DFT results

With r²SCAN on HSE06 geometries, we obtain for chlorine incorporated on the carbon sublattice adjacent to vanadium incorporated on the silicon sublattice in 4H-SiC (4H polytype, charge +1, spin 3/2, on the quasi-cubic site of C and the quasi-cubic site of Si, about Cs symmetry, nucleus: Si with 4 C at 1.88 to 1.90 Å, 5.62 Å from the atom with the most spin) a Voronoi spin population of the atom of 0.020 electrons.
With HSE06, we obtain for tungsten incorporated on the hafnium sublattice adjacent to yttrium incorporated on the hafnium sublattice in monoclinic HfO2 (charge -1, spin 1, about C1 symmetry, nucleus: Hf with 7 O at 2.05 to 2.25 Å, 3.41 Å from the atom with the most spin) a Voronoi spin population of the atom of 0.004 electrons and an integrated d spin density inside the atomic PAW sphere of 0.003 electrons.